Formula	Space group	Case	Method	Remark	Result
calcium titanium oxide (CaTi₂O₄)	Cmcm	sheared by +3% between the [100] and [001] axes	GFN1-xTB (tight binding)	-	density of states N(E) averaged over approximately EF ± 0.4 eV 0.830 states/eV per atom; ΔE vs. the undeformed cell 0.839 meV atom⁻¹; tangential stress 1.614 GPa
iridium bismuth sulfide (IrBiS)	P2₁3	uniaxial strain ∥ [001]: -3.6%	r²SCAN	doubtful	hole effective mass mh* harmonically averaged over directions 0.415 mₑ
orthorhombic dimolybdenum carbide	-	(100) in-plane biaxial strain of +1.5%, no out-of-plane cell relaxation	HSE	-	density of states N(E) averaged over approximately EF ± 0.4 eV 0.430 states/eV per atom; ΔE vs. the undeformed cell 12.14 meV atom⁻¹; mean in-plane stress σ∥ (positive = tensile) 10.32 GPa
yttrium palladium zinc oxide (Y₂PdZnO₆)	R-3	-	GGA-PBEsol	-	hole effective mass mh* harmonically averaged over directions 1.620 mₑ
Te2O2SeS	Pm	+2% biaxial strain in the (001) plane	CAM-B3LYP	-	computed minimum direct energy gap 4.870 eV; median optical excitation energy 7.740 eV
yttrium scandium nitride (YSc₄N₅)	I4/m	-	rSCAN	-	computed minimum direct energy gap 1.025 eV
Pt-Ni-Sn compound Pt₃Ni₄Sn	C2/m	-	GGA-PBEsol	-	lowest optical phonon frequency at Γ (imaginary shown as negative) 77.56 cm-1
Al₄AsGa₂Sb₅	P3m1	-	r²SCAN	-	computed energy band gap 0.60 eV
calcium magnesium copper phosphide (CaMgCu₂P₂)	P-3m1	-	MACE-MPA-0 (machine-learned potential)	-	C44 27.94 GPa; Poisson's ratio (Hill) 0.301; polycrystalline longitudinal sound velocity 5.355 km s⁻¹; transverse elastic wave velocity in the polycrystal 2.855 km s⁻¹; elastic Debye temperature θD 370.2 K
Mg-Zn-Sn-Al compound MgZnSnAl₂	I4mm	-	rMS-RPBEl	doubtful: it includes the strain energy of another functional's geometry	E_form 0.05 eV/atom
C18H12ClN3O3	P-1	at 8 GPa	rVV10	-	distance from Cl to its farthest first-shell neighbor 1.747 angstrom; relative volume variation -21.31 %
Fe-Ga compound Fe₅Ga	P4/mmm	-	PET-OMat-S (machine-learned potential)	-	C44 92.17 GPa; Poisson's ratio (Hill) 0.295